First-principles data

1. clean m-HfO2(-111), surface O atom (bonded to 2 Hf, and to Si of the adsorbate; 0.1 Å above the adsorbate-free surface's top heavy atom) beside reacted SiMeCl3 (split into CH3Cl2Si (on Hf and O) and Cl (on Hf)), coverage = 0.76/nm2: PBEsol ΔSCF on r2SCAN+rVV10 geometries (remark: its lab check passed, but had no case like this; other products may be lower) O 1s binding energy (referenced to the vacuum level of the adsorbate-free surface, calibrated to one measured line) 536.94 eV, E_B(O 1s) − E_B(substrate O 1s) 1.29 eV
2. NH2/OH/NH-terminated a-Si2N2O (1.7, 3.4 and 3.4 groups/nm², respectively), etch step (*NH)(*O)SiF2 + HCl(g) → (*NH)SiClF2 + *OH (HCl breaking the Si-O back bond; once the site has reacted with 1 HF), Si with initial-state bonds to F at 1.58 and 1.60 Å, to O at 1.62 Å and to N at 1.68 Å, 1.62 Å bond cleaving, in a 1.18 nm² cell: RPBE//r2SCAN+rVV10 (remark: not checked against measurements; a proton is already shared or passed in the adsorbed state; one patch of a glass that a learned potential made; one site of one small amorphous model; the surface is metastable, as it has a lower form) E_ads of the reactant (negative if bound) -0.41 eV
3. Co(CO)3(NO)* → Co(CO)3* + NO* on the (100) face of CoSi, Co/Si-terminated, with 2.6 N(CH3)2 nm⁻² preadsorbed, slab area 1.17 × 10⁻¹⁴ cm² per cell: RPBE//rev-vdW-DF2 (remark: a pose with a barely broken bond is lower; an adsorbed state may be short-lived; it may split as it lands; the layer rearranges into a higher form than its reference, and a lower one may exist; no saddle, as the path falls straight to the products; the top lies below the separated reactants or products) barrier along the proposed path, relative to the adsorbed reactant -0.08 eV
4. (100)-oriented Si0.5Ge0.5 with a 2×1 surface whose dimer atoms each carry one H, etch step (*Si)2(*SiH)GeH → the surface without it + GeH2(g) (GeH2 leaving, with its neighbour's H), at the Ge that starts bonded to H at 1.54, Si at 2.40, Si at 2.41 and Si at 2.44 Å, whose 2.41 Å bond breaks, whose 2.40 Å bond breaks, whose 2.44 Å bond breaks, 1.22 nm² cell: r2SCAN+rVV10 (remark: this method missed its lab check on barriers; for the first to leave a perfect terrace; one random arrangement of the alloy; other bonds change too; the products lie above the transition state; the saddle covers only part of the step) overall energy barrier (largest increase from any state to a subsequent one, including desorption) 5.90 eV
5. monoclinic ZrO2 (space group P21/c), Sc on Zr's site next to interstitial H, charge -1, spin 1/2, about C1 symmetry, nucleus: O with 4 Zr at 2.16 to 2.28 Å, 3.98 Å from the atom with the most spin: HSE06 (remark: this charge is never the stable one) principal component of A(¹⁷O) with the smallest absolute value 1.71 MHz, ¹⁷O A-tensor eigenvalue of intermediate magnitude 2.02 MHz, largest-magnitude principal value of the ¹⁷O hyperfine tensor -6.28 MHz, core contribution to the ¹⁷O Fermi contact term 1.64 MHz
6. bare RuAl(110), ordered monolayer of the thiol C11H24OS (R-SH → RS* + ½ H2, R = 11-hydroxyundecyl), 3.99 molecules per nm², 1 per cell: r2SCAN+rVV10 on rev-vdW-DF2 geometries (remark: not checked against measurements; r2SCAN+rVV10's magnetism here may be an artefact) reaction energy per molecule relative to the uncoated surface and gas-phase molecules (negative = favorable) -3.27 eV, work function of the surface without the monolayer 4.81 eV
7. reaction Al(N(CH3)2)2(acac)* → Al(N(CH3)2)2* + acac* on Al/Cu-terminated θ-CuAl2(101), acac: acetylacetonate: r2SCAN+rVV10//rev-vdW-DF2 (remark: the same calculation in rev-vdW-DF2 missed its lab check; the surface itself rearranges) activation barrier relative to the adsorbed reactant 0.96 eV, E_a,app (from the gas-phase reactant) -1.61 eV
8. *MoO2I2 → *MoOI2 + *O on Mo(321) predosed with aluminum to 5.4 atoms nm⁻², slab area 1.11 × 10⁻¹⁴ cm² per cell: r2SCAN+rVV10//rev-vdW-DF2 (remark: the same calculation in rev-vdW-DF2 missed its lab check on clean surfaces' barriers) E_a,app (from the gas-phase reactant) -5.92 eV, coverage-induced shift of the transition-state energy from its clean-surface value, both relative to the gas phase 1.71 eV
9. gas-phase proton-transfer reaction SiHCl3 + CH3CH2OH → SiHCl2OCH2CH3 + HCl: CCSD(T)//ωB97X-D3(BJ) reaction enthalpy ΔH_r (298 K) -31.2 kJ mol⁻¹
10. hydroxylated α-cristobalite SiO2(101) (single silanols, 4.9 OH/nm²), band of the Si-O stretch of OH bonded to Si (mixed with the motion of the slab's own bonds; the lower in wavenumber of 2 such; one mode per cell) at the reacting site after the step O-H* + SiH3(NiPr2) → O-SiH3* + HNiPr2, computational cell 1.6 nm² in area: r2SCAN+rVV10 (remark: such values missed their lab check in r2SCAN+rVV10; the product may have lower forms) harm. freq. 940 cm-1, ω_harm (D in place of H) 920 cm-1
11. amorphous InGaZnO4, Ga atom (bonded to 5 O; to 4 O without the defect; 2.59 Å from the defect) at an O vacancy with one H 2.6 Å away (charge -1; as H on metal; the missing O was bonded to 1 In, 1 Ga and 1 Zn; the metals nearest to the vacant site are In at 1.5 Å, Ga at 1.6 Å, Ga at 2.6 Å, Ga at 3.5 Å and Ga at 3.6 Å): LAK on r2SCAN geometries (remark: such values missed their lab check; a learned potential made the glass; the structure isn't a minimum in HSE06; metals trap two of the electrons, and in HSE06 such forms are almost never as stable as charge +1) C_Q (e²qQ/h) of ⁷¹Ga 30.5 MHz
12. cubic diamond (C), Nb_C center, charge -1, spin 1, about Td symmetry, nucleus: C with 4 C at 1.54 to 1.56 Å, 2.96 Å from the atom with the most spin, mean of 12 alike: HSE06 ¹³C hyperfine A-tensor eigenvalue closest to zero 0.72 MHz, ¹³C hyperfine tensor eigenvalue with the second-largest absolute value 0.79 MHz, principal ¹³C hyperfine coupling constant of largest magnitude 2.54 MHz, core spin-polarisation contribution to the ¹³C Fermi contact term 0.21 MHz
13. BP (F-43m) with Si on 6.25% of the B sites (2.7×10²¹ cm⁻³), periodic array of neutral dopants, at the undoped r2SCAN lattice, no spin-orbit coupling: HSE06 on r2SCAN geometries (remark: not checked against measurements) rigid-band E_F − E_CBM of the pure host at equal electron concentration 0.476 eV, D(E_F) for rigid bands of the pure host at matched electron density 9.5e+21 per eV per cm³
14. shorted capacitor of wurtzite Al0.67Sc0.33N (0001) on Mo(110) and under Ti-ended TiN(111), 8 cation planes thick, ordered alloy with zigzag chains of the rarer cation, bcc Mo and rock-salt TiN strained to fit the film, abrupt single-domain model: LDA on r2SCAN+rVV10 geometries (remark: not checked against measurements; the top electrode is strained by up to 5.6%; such voltages were far off in lab checks, mostly with the wrong sign) built-in voltage (Φ_Bn,top − Φ_Bn,bottom)/q at D = 0 -0.03 V
15. amorphous Ga2O3, Ga atom (bonded to 4 O; 3.05 Å from the defect) at an O vacancy holding one H (charge +1; as H on metal; the missing O was bonded to 3 Ga; nearest metals Ga at 1.9 Å, Ga at 2.1 Å, Ga at 2.1 Å, Ga at 3.0 Å and Ga at 3.2 Å): r2SCAN (remark: such values missed their lab check; a learned potential made the glass) C_Q (e²qQ/h) of ⁷¹Ga -22.1 MHz, electric field gradient asymmetry parameter 0.73
16. TaP (space group I41md, no. 109), free-standing (001) nanofilm (thickness 0.57 nm), asymmetric slab of 4 atomic layers, ordered Cl adlayer (9 atoms/nm²) on the Ta-terminated top surface, 300 K, transport along the lower-conductivity in-plane <100> direction: PBEsol + non-self-consistent spin-orbit coupling on rescaled r2SCAN geometries (remark: not checked against measurements) ballistic conductance per unit width 3.04 G₀/nm, ballistic Landauer conductance per cross-sectional area G/A 0.415 ×10¹⁵ S/m², ballistic conductance per unit area normalised by its bulk value 11.6, σ/σ_bulk in the constant relaxation time approximation with τ = τ_bulk 7.74
17. an O vacancy in amorphous Sn-Zn oxide (Sn:Zn = 1:1), mean over sites: HSE06 + transition-state theory with r2SCAN prefactors (remark: a learned potential made the glass; not checked against measurements) log10 vacancy hopping rate [s⁻¹], lowest-E_a jump, charge +2, 100 °C 5.8, log10 vacancy hopping rate [s⁻¹], lowest-E_a jump, charge +2, 250 °C 7.8, log10 vacancy hopping rate [s⁻¹], lowest-E_a jump, charge +2, 400 °C 9.0
18. biaxially strained H-passivated Si(001)-2×1 (ε = −3.0%), neutral Ga atom on Si's site, simulation box cross-sectional area: 2.22 nm2: r2SCAN+rVV10 mean length of the Ga atom's bonds to the host (in the sixth atomic layer) 2.35 Å, mean length of the Ga atom's bonds to the host (in the ninth atomic layer) 2.35 Å, mean length of the Ga atom's bonds to the host (in the top atomic layer, without that site's H) 2.36 Å
19. the gas-phase oxidative addition Rh(acac) + H2S → RhH(acac)(SH), acac: acetylacetonate: transition-state theory with Eckart tunneling on CCSD(T)//ωB97X-D3(BJ) (remark: the same calculation in ωB97M-V missed its lab check on rates; in ωB97M-V at 300 °C it's limited by collisions, so only an upper bound; a ground state's spin is unsure; needs a change of spin, so may be far slower; overstated, as the saddle lies below the reactants; may be far slower at low pressure; its basis overbinds saddles with such heavy atoms, so the barrier is probably too low) log₁₀ k_∞ at 100 °C (singlet PES, k_∞ in cm³ molec⁻¹ s⁻¹) -9.4, log₁₀ k_∞ at 200 °C (singlet PES, k_∞ in cm³ molec⁻¹ s⁻¹) -9.3, log₁₀ k_∞ at 300 °C (singlet PES, k_∞ in cm³ molec⁻¹ s⁻¹) -9.3, log₁₀ k_∞ at 400 °C (singlet PES, k_∞ in cm³ molec⁻¹ s⁻¹) -9.3
20. WC (space group P-6m2, no. 187), Ti in solid solution, Δμ_i ≤ 0 and vacancy E_f ≥ 0 as the only bounds on the rich limits, no limits from other compounds: optB86b-vdW on r2SCAN geometries (remark: the same calculation in r2SCAN missed its lab check; may not be converged with the cell's size; this route is in doubt) equilibrium activation energy Q for diffusion via W vacancies in the W-rich limit, measured from its lowest-energy site 9.96 eV, equilibrium E_a for W-vacancy-assisted diffusion from the ground-state site, C-rich 9.47 eV
21. a-InGaZnO (In:Ga:Zn = 2:3:1), In atom (bonded to 6 O and 1 H; to 6 O without the defect; 1.97 Å from the defect) at interstitial H (charge -1; as H on metal; nearest metals In at 1.9 Å, In at 2.0 Å, Ga at 3.0 Å, Ga at 3.2 Å and In at 3.4 Å): r2SCAN (remark: such values missed their lab check, which had only other elements; a learned potential made the glass; the structure isn't a minimum in HSE06; usually not the lowest form at this charge) quadrupole coupling constant C_Q of ¹¹⁵In -290 MHz, electric field gradient asymmetry parameter 0.50
22. a-InGaZnO (In:Ga:Zn = 1:3:2), O atom (bonded to 2 Ga and 2 Zn; to 2 Ga and 1 Zn without the defect; 3.23 Å from the defect) at an O vacancy holding two H (charge 0; as two H on metals; the missing O was bonded to 1 Ga and 3 Zn; nearest metals Zn at 1.7 Å, Zn at 2.0 Å, Ga at 2.3 Å, Zn at 2.9 Å and Ga at 3.2 Å): r2SCAN (remark: such values missed their lab check; a learned potential made the glass) ¹⁷O C_Q 3.67 MHz, electric field gradient asymmetry parameter 0.73
23. reaction Ir(CH2CHCHCH2)(Cp)* → Ir(CH2CHCHCH2)* + (Cp)* on Ir(111) precovered with 5.6 NH per nm², slab area 1.61 × 10⁻¹⁴ cm² per cell: rev-vdW-DF2 (remark: this method missed its lab check on clean surfaces' barriers; the layer rearranges into a lower form than its reference; the layer has a lower arrangement that the search missed; counts from the reactant's rearranged layer; the top may be too high, as its layer is in a higher form than the reactant's; the search may have missed a lower arrangement of the layer; DFT didn't follow the whole path) activation barrier relative to the adsorbed reactant 2.32 eV
24. a single Cr adatom on monolayer WSe2: transition-state theory on PBEsol with r2SCAN+rVV10's prefactor (remark: the same calculation in r2SCAN+rVV10 missed its lab check on barriers; a closer site of lower spin may have been missed) hopping rate per path in the easiest direction at 25 °C 5.3e+08 s⁻¹, hopping rate per path in the easiest direction at 100 °C 3.1e+09 s⁻¹, hopping rate per path in the easiest direction at 250 °C 2.4e+10 s⁻¹, hopping rate per path in the easiest direction at 400 °C 7.3e+10 s⁻¹